Calculated properties

r2SCAN run on corundum (aluminium oxide), Wᵢ, μ_tot(q = +5) = 1 μB, μ_tot(q = +4) = 0 μB (remark: one charge is never the lowest (negative U); the same atoms are lower as another defect; it has rearranged away from the named sites; a lower electronic state was found; an unsure charge correction; one vibration describes it poorly; such barriers missed their lab check, and real ones can be far lower) finished: ΔE_b for e⁻ capture (Marcus), initial charge state +5 = 1.69 eV, classical hole capture barrier at charge +4 from the configuration coordinate diagram = 0.01 eV, Marcus barrier for hole capture in charge state +4 = 0.00 eV
HISS run on monoclinic gallia, P_O, 3-fold Ga-coordinated O site, mean distance 1.91 Å, total magnetic moment 1 μB for q = 0 and 0 μB for q = -1 (remark: one charge is never the lowest (negative U); the host also self-traps holes; such barriers missed their lab check, and real ones can be far lower) finished: Marcus barrier for hole capture in charge state -1 = 1.07 eV